Calculated properties

cubic NZr [Fm3̄m], in uniaxial strain normal to (110), lateral lattice held; r²SCAN; separation of the zirconium–nitrogen neighbours most extended by the load at 0% applied tensile strain: 2.293 Å; separation of the zirconium–nitrogen neighbours most extended by the load at 1.2% applied tensile strain: 2.307 Å; separation of the zirconium–nitrogen neighbours most extended by the load at 3% applied tensile strain: 2.328 Å; separation of the zirconium–nitrogen neighbours most extended by the load at 6% applied tensile strain: 2.363 Å; separation of the zirconium–nitrogen neighbours most extended by the load at 9% applied tensile strain: 2.398 Å; separation of the zirconium–nitrogen neighbours most extended by the load at 12% applied tensile strain: 2.435 Å